DFT results

Within DFT-HSE06, HfIn2Ga [I-4m2] (remark: without LO-TO splitting) is found to have a highest zone-center phonon of 177 cm⁻¹.

cubic Ru2HfGe [Fm-3m] was studied in DFT-PBEsol (remark: without LO-TO splitting), where its highest zone-center phonon equals 232 cm⁻¹.